compound, system, functional, remark, result
"one Pd atom on free-standing monolayer 1H-WSe2 with two Se vacancies, one in each face and as close as they can be", "where it lands, in a periodic sheet of 79 atoms", HSE06+rVV10 on r2SCAN+rVV10 geometries, -, highest occupied eigenvalue aligned to the electrostatic vacuum potential on the atom's side -5.48 eV; ε_LUMO relative to E_vac on the atom's side -3.74 eV
the reaction Ru(C2H5)Cp(CO)2* + O* → Ru(cyclo[CCHCHCHCH])(C2H5)(CO)2* + OH* on Ru(10-15), -, rev-vdW-DF2, this method missed its lab check, transition-state energy relative to the separately adsorbed reactants 1.36 eV
amorphous In-Ga-Zn-O (In:Ga:Zn = 2:2:1), "In atom (bonded to 6 O at 2.07 to 2.34 Å), undefected host, quenched structure no. 1", r2SCAN, "such values missed their lab check, which had only other elements; a learned potential made the glass; the sign means little, as η is near 1", ¹¹⁵In NMR quadrupolar coupling parameter C_Q -161 MHz; quadrupolar asymmetry parameter η_Q 0.92
ferroelectric orthorhombic ZrO₂, interstitial Mo (Moᵢ), r2SCAN, this charge state isn't settled, "d_min(Mo–O), q = 0 2.09 angstrom"